Simulation summary

crystal & symmetry & case & functional & remark & surface energy [J/m^2] \\
\hline
L12 TiIr$_{3}$(111) slab & Pm$\bar{3}$m & 4.4 Å film & optB88-vdW & - & 2.62 \\
LaPdSn$_{2}$(001) slab & Cmcm & 9.3 Å film & r²SCAN & - & 0.84 \\
CdHgSSe(11$\bar{2}$0) slab & P3m1 & 6.4 Å film & PET-OMat-S (machine-learned potential) & - & 0.20 \\
Sc$_{3}$Si(100) slab & Pnma & 10.7 Å film & GGA-PBEsol & - & 1.65 \\
Ti2Rh3Cu & P-3m1 & (10-10) surface, 7.4 Å film & rev-vdW-DF2 & doubtful: it includes the strain energy of another functional's geometry & 2.52 \\
Na$_{2}$CdSTe(11$\bar{2}$0) slab & P3m1 & 6.8 Å film & GGA-PBEsol & - & 0.40 \\
CaScSe2 & P4/mmm & (110) surface, 5.6 Å film & MACE-MPA-0 (machine-learned potential) & - & 0.35 \\
Nb$_{2}$W$_{2}$Mo(110) slab & Fmm2 & 9.1 Å film & GGA-PBEsol & - & 3.25 \\